Computed values

- CsNaPH [P3m1]: r²SCAN volume 27.6 Å³ per atom
- Cs2PtI2Br2 [Pmm2]: r²SCAN volume 46.9 Å³ per atom